Within ωB97M-V/SMD//B3LYP-D4 with no outer waters, the water-solvated [Al(C10H13N2O8)(H2O)] complex (octahedral, singlet, ligand bound by 2 amine N and 3 carboxyl O, protonated at carboxyl O; ligand, in any protonation state: ethylenediaminetetraacetate) is found to have a Wiberg bond order from Al to the ligand's carboxyl O of 0.43, a lowest Wiberg bond order from Al to the ligand's amine N of 0.29, a highest Wiberg bond order from Al to the ligand's amine N of 0.31 and a Wiberg bond order from Al to water of 0.39.